compound & space group & functional & bulk modulus B_0 [GPa] & experiment \\
\hline
alpha-dimagnesium tricarbide & - & r2SCAN meta-GGA & 96 & Mg2C3 (β, monoclinic, C2/m): bulk modulus = 103 GPa \\
Rb2TlGaO4 & I-4 & r2SCAN meta-GGA & 53 & - \\
rhombohedral TiY2O2N2 & R3m & r2SCAN meta-GGA & 184 & - \\
Ba2LaNb5O15 & P4/mbm & r2SCAN meta-GGA & 175 & - \\